Computed values

Crystal; Space group; Theory; Distance to the next valence band [eV]
C3H9AsN6O4; No. 2; r2SCAN+rVV10; 0.01
B7CsLi4Na2O14; No. 2; r²SCAN; 0.00